1. MgTi3N4 (Cmmm), face: (2 0 1), rich: N: r2SCAN surface energy of the most stable (201) termination in the N-rich limit 1.26 J m⁻², work function of the most stable (201) termination in the N-rich limit 2.82 eV